First-principles data

Crystal & Symmetry & Theory & Result \\
\hline
orthorhombic Hf2BN & #63 & r2SCAN & elastic stiffness constant C44 156 GPa; elastic stiffness constant C55 210 GPa; elastic stiffness constant C66 138 GPa \\
triclinic C9H7NaO7 & #2 & r2SCAN+rVV10 & elastic stiffness constant C11 31.6 GPa; elastic stiffness constant C12 14.8 GPa; elastic stiffness constant C13 27.1 GPa; elastic stiffness constant C22 41.7 GPa; elastic stiffness constant C23 16.0 GPa; elastic stiffness constant C33 87.1 GPa \\